Calculated properties

r²SCAN (on a learned potential's structure, mesh ang: 32) predicts that a Σ27(552) grain boundary in Mo, second form, with its roomy atom taken out has a segregation energy per defect of -0.582 eV and a boundary energy of 3.503 J/m². r²SCAN (on a learned potential's structure, mesh ang: 32) gives the Ir Σ5(210) grain boundary with substitutional Cl at the tight site a segregation energy per defect of -1.17 eV.